First-principles data

Compound & Space group & Case & Functional & Remark & Result \\
\hline
SrCuV2O7 & #62 & (100) slab, top layer Sr, then 2 O, from the bulk band edges & r²SCAN & - & EA 3.46 eV \\
ZrTaC2 & #166 & - & r²SCAN & - & first-neighbor distance r(Ta–C) 2.25 angstrom; first-neighbor distance r(Zr–C) 2.33 angstrom \\
ZnSe & - & Ag migration by the interstitial mechanism, zinc-blende, charge +1 & HSE06 & this method missed its lab check & three-dimensional diffusion barrier 0.34 eV \\
Sr2InTaO6 & C2/m & Li on Sr's site & r2SCAN with HSE06 band edges & - & no. of unpaired e⁻ (charge +2) 1; no. of unpaired e⁻ (charge +1) 0.00; no. of unpaired e⁻ (charge 0) 1; no. of unpaired e⁻ (charge -1) 0.00 \\